DFT results

1. interstitial oxygen near the interface between amorphous HfO₂ and the underlying amorphous InGa₃Zn₂O₈, 1.0 Å into the amorphous InGa3Zn2O8 from interface 2, bonded to 1 Hf + 1 In + 2 O at charge +2, bonded to 2 Hf + 1 In at charge -2, Fermi level at the VBM of amorphous InGa3Zn2O8, against O2 molecules: HSE06 hybrid DFT (remark: one site in one model; not checked against measurements) formation energy of the defect with charge q = +1 -0.49 eV, formation energy of the defect with charge q = 0 0.55 eV
2. reaction 1/2 [ScI3]2(g) + 5/2 SiH3N(CH3)2(g) → ScSi(s) + 5/2 CH3NCH2(g) + 3/2 SiI2(g) + 5 H2(g): rev-vdW-DF2 (remark: this method missed its lab check, putting depositions too far uphill) reaction energy without zero-point or thermal corrections 6.60 eV, ΔG at 200 °C with each gas at 1 bar 2.26 eV, ΔG at 300 °C with each gas at 1 bar 1.49 eV, ΔG at 400 °C with each gas at 1 bar 0.72 eV
3. InP in F4̄3m, interstitial Cu at the In core of the perfect 60° dislocation, Burgers vector 1/2⟨110⟩, line along ⟨110⟩, glide plane (111), core structure: glide set, with a 5/7 ring and a single period, one defect per 16.7 Å of line: r2SCAN meta-GGA (remark: this method missed its lab check in Si; includes the potential of a charged line, which depends on the cell) dislocation binding energy of the defect with charge +1, positive if attractive 0.11 eV
4. amorphous Al2O3 on amorphous InGa3Zn2O8, interstitial O (charge 0; 6.4 Å into the amorphous InGa3Zn2O8 from the interface; nearest its centre are O at 0.0 Å, Ga at 1.9 Å and Zn at 2.0 Å) in a stack: PBEsol on HSE06 geometries (remark: atoms' shifts narrowly missed their lab check; one small model of the interface; includes a wider rearrangement of the stack; atoms move off their sites) initial-state O 1s BE with the defect minus that without it, for one atom 2.8 Å from the defect center 1.11 eV, initial-state O 1s BE with the defect minus that without it, for one atom 3.0 Å from the defect center 0.07 eV, initial-state O 1s BE shift due to the defect for the atom with the lower of 2 distinct values 3.1 Å from its center 0.06 eV, defect-induced ΔE_B(O 1s) (initial state, one atom 3.1 Å from the defect center, higher of 2 distinct values there) 0.12 eV, initial-state O 1s BE shift due to the defect for the atom with the lower of 2 distinct values 3.2 Å from its center -0.03 eV, defect-induced ΔE_B(O 1s) (initial state, one atom 3.2 Å from the defect center, higher of 2 distinct values there) 0.21 eV
5. In-Zn-O in the amorphous phase (In:Zn at. ratio 5:1), In atom (bonded to 5 O at 2.07 to 2.24 Å), quenched, defect-free, sample ID 4: r2SCAN meta-GGA (remark: such values missed their lab check, which had only other elements; a learned potential made the glass) nuclear quadrupole interaction constant C_Q(¹¹⁵In) -212 MHz, η_Q 0.75
6. Fe adatom on Re(0001): r2SCAN+rVV10 shortest distance to an Re atom at the most stable adsorption site 2.48 angstrom, height above the topmost atom of the clean surface at the most stable adsorption site 1.91 angstrom, net Bader charge at the lowest-energy adsorption site 0.25 e, unsigned Hirshfeld spin moment of the adatom in its ground-state adsorption site 3.15 Bohr magnetons, relative energy of the hcp site with respect to the fcc site -0.063 eV
7. •As≡Ga3 dangling bond with an added Cl, near the interface of HfO₂ on GaAs(110), depth 1.1 Å in GaAs, interface 2 = lower (110) GaAs face meeting HfO₂: TASK (remark: one site in one model; one charge is only metastable; a lower structure may be missing; the passivant also bonds to other atoms; the passivant doesn't stay bonded at the defect; the defect moves or rebonds away from this site; a nearby site is lower; a lower state of another sort isn't counted; its depth differs with its charge; the same calculation in HSE06 missed its lab check) 0/-1 trap level above the GaAs valence band edge -0.50 eV
8. bare Mo(110), band of the antisymmetric deformation of CH3 bonded to O (2 modes per cell) at the reacting site before the step OMe* → H2C=O* + H* (earlier: OMe is adsorbed alone), 1.1 nm² cell: r2SCAN+rVV10 (remark: such values missed their lab check in r2SCAN+rVV10) harmonic vibrational frequency (intensity-weighted average) 1466 cm^-1, harmonic wavenumber ν̃ of the deuterated analogue (D instead of H) 1059 cm^-1
9. rock-salt MgO with 1 Ge for Mg and 1 Mg vacancy in 16 formula units, lowest arrangement found, stress-free, space group I4/mmm: DFT (PBEsol) (remark: not checked against measurements) lowest non-acoustic phonon frequency at the gamma point (31-atom cell, LO-TO splitting omitted) 188 cm^-1, highest zone-centre optical phonon frequency in the 31-atom cell without LO-TO splitting 623 cm^-1
10. Cl-terminated (1̄11) surface of monoclinic HfO₂ with 9.2 Cl atoms per nm², reaction Hf* + 4 Cl* + 2 iPrOH(g) → Hf vacancy + HfCl2(OiPr)2(g) + 2 HCl(g) at a top Hf atom (originally bonded to 4 O and 3 Cl), 1.31 nm² slab cell: rev-vdW-DF2//r2SCAN+rVV10 (remark: r2SCAN+rVV10 missed its lab check on which materials etch; includes the strain of a crowded layer; may include a rearrangement of the surface) ΔE_rxn per atom removed (overall reaction) 0.89 eV
11. selenium-doped c-BN (F-43m) (Se on 6.25% of N sites, 5.3×10²¹ Se atoms per cm³), neutral dopants in a periodic supercell, undoped r2SCAN lattice parameters, without SOC: LAK on r2SCAN geometries (remark: the same calculation in HSE06 missed its lab check) calculated ΔE_g (undoped host, same electron density, jellium background) -0.099 eV, electron optical mass in the jellium-doped pure host at equal carrier density 0.482 mₑ, bare plasma frequency ω_p of the dopant-free host with equally many electrons in jellium 3.90 eV
12. gaseous W(CO)4(PMe3), name: tetracarbonyl(trimethylphosphine)tungsten: ωB97M-V without VV10//ωB97X-D3(BJ) permanent dipole moment (PDM) 6.61 D
13. Ga-Zn-O in the amorphous phase (Ga:Zn at. ratio 1:5), O atom (bonded to 1 Ga and 2 Zn at 1.83 to 1.98 Å) (the lower in coupling of 2 such), quenched, defect-free, sample ID 5: HSE06 on r2SCAN geometries (remark: such values missed their lab check; a learned potential made the glass) ¹⁷O quadrupole coupling C_Q (eQV_zz/h) -5.11 MHz
14. MoP in P6̄m2, dissolved Li, chemical potentials bounded by the elemental phases or spontaneous vacancy formation, competing compounds not considered: r2SCAN meta-GGA (remark: this method missed its lab check; this route is in doubt) activation energy for Mo-vacancy-mediated diffusion at equilibrium under Mo-rich conditions, referenced to the most stable site 6.03 eV, Q (V_Mo mechanism, equilibrium, P-rich, from the most stable site) 4.61 eV
15. F/Si(100) at a coverage of 13.5 atoms/nm² (starting from the clean p(2×2) buckled-dimer surface), one impact of a neutral 5 eV Cl atom, normal incidence, aimed 0.1 Å from the highest Si atom, on a line passing 1.30 Å from F 0.8 Å above the top and 1.50 Å from F 0.6 Å above the top, slab at 0 K, depth measured below the host's highest atom, negative above it: r2SCAN molecular dynamics (remark: one trajectory, not a mean) projectile depth position (t = 1.3 fs) -3.81 angstrom, projectile depth position (t = 13.2 fs) -3.18 angstrom, projectile depth position (t = 25.1 fs) -2.56 angstrom, projectile depth position (t = 42.4 fs) -1.90 angstrom, projectile depth position (t = 44.7 fs) -1.86 angstrom, projectile depth position (t = 74.3 fs) -2.10 angstrom
16. RuAl(110)/Pca2_1-Hf₀.₅Zr₀.₅O₂(001)/RuAl(110) heterostructure under short-circuit boundary conditions, 8 cation planes thick, ordered alloy, CsCl-type RuAl strained to fit the film, abrupt single-domain model, polarization counted from cubic fluorite, with 1/2 O removed and 1/2 N added for each outermost cation at its top interface, polarized toward the top interface: PBEsol on r2SCAN+rVV10 geometries (remark: not checked against measurements) through-thickness electric field in the film (positive along P, negative against it) 0.2 MV/cm
17. adsorbed NH₂NH on Rh(111) (cyclopentadienyl precoverage 1.9 nm⁻²), slab cell with a surface area of 1.57 nm²: optB88-vdW//rev-vdW-DF2 (remark: the same calculation in rev-vdW-DF2 missed its lab check on clean surfaces; the clean surface's cell may differ in width) ΔE_ads relative to the clean surface (positive = weaker adsorption) 0.31 eV
18. In at the coherently matched interface of an h-BN bilayer with Cu(111), one solute atom per 0.66 nm², with BN strained 0.7% and 0.7% to fit a 1:1 surface-cell match at 0° rotation: RPBE+D4 (remark: the same calculation in r2SCAN missed its lab check; an idealized interface, with no sites tried inside the BN; includes a transfer of charge that parted faces wouldn't have) Rice-Wang ΔW_sep per solute, solute retained on the cleaved BN surface (< 0 embrittling) 2.08 eV
19. rock salt MgO, Li-B pair (LiMg–BMg), charge +1, spin 1/2, about Cs symmetry, nucleus: Mg with 6 O at 2.04 to 2.14 Å, 2.14 Å from the atom with the most spin, mean of 2 alike: HSE06 hybrid DFT (remark: HSE06, which gave the structure, may spread the hole too far; the isotropic part lacks core polarization) isotropic part of the ²⁵Mg hyperfine tensor 2.21 MHz, b(²⁵Mg) = (A∥ − a)/2 -0.23 MHz
20. amorphous Na2Si2O5, one He atom: transition-state theory on rev-vdW-DF2 on r2SCAN+rVV10 geometries (remark: not checked against measurements; a learned potential made the glass; uncertain by an order of magnitude or more; a real film may be far more permeable; in some cells the top is approximate, as no saddle converged) base-10 logarithm of the dilute-gas permeability P in mol/(m s Pa) at 25 °C, median across 5 cells -24.5, base-10 logarithm of the dilute-gas permeability P in mol/(m s Pa) at 200 °C, median across 5 cells -20.1, base-10 logarithm of the dilute-gas permeability P in mol/(m s Pa) at 400 °C, median across 5 cells -17.9
21. Sc(MeCp)3 adsorbed on α-cristobalite SiO2(101) with 4.9 single silanols per nm², associative (non-dissociative) adsorption at 0.61 nm⁻²: ωB97M-V//r2SCAN+rVV10 (remark: the same calculation in r2SCAN+rVV10 missed its lab check; partly dissociated, with a bond stretched by over 18%) adsorption energy, defined as E(adsorbate/surface) − E(surface) − E(free adsorbate) -1.30 eV
22. low-density amorphous InGaZnO₄ (4.75 g/cm³), O atom (bonded to 1 Ga and 2 Zn; 3.78 Å from the defect) at interstitial H (charge -1; as a hydroxyl; nearest metals Zn at 2.6 Å, Zn at 2.7 Å, In at 3.0 Å, Ga at 3.5 Å and In at 3.8 Å): r2SCAN meta-GGA (remark: not checked against measurements; a learned potential made the glass; the structure isn't a minimum in HSE06; metals trap two of the electrons, and in HSE06 such forms are almost never as stable as charge +1; includes a lasting rearrangement of the glass; without the cell's charged background, about 0.2 eV higher per unit of positive charge; with the core hole its sign may differ) initial-state contribution to the O 1s binding energy shift from the average over O atoms in the defect-free film -0.12 eV, change in the atom's initial-state O 1s binding energy on introducing the defect 0.02 eV
23. wurtzite GaN in P63mc, Li on Ga's site next to a vacancy of N, charge -1, atom: Li with 3 N at 1.95 Å, part of the defect: r2SCAN ΔSCF (remark: such values missed their lab check, which had only other elements) Li 1s binding energy minus that of lithium substituting for gallium in charge state -2 0.96 eV, initial-state Li 1s binding-energy shift with respect to the Li_Ga defect with charge -2 0.99 eV, Li 1s XPS shift due to final-state effects (referenced to lithium substituting for gallium in the -2 charge state) -0.03 eV
24. C in Fd3̄m, interstitial O at the 30° Shockley partial, Burgers vector 1/6⟨112⟩, line along ⟨110⟩, glide plane (111), core structure: glide set, with its core atoms paired along the line, one defect per 10.1 Å of line: r2SCAN meta-GGA (remark: this method missed its lab check in Si) dislocation binding energy of the defect with charge 0, positive if attractive 5.00 eV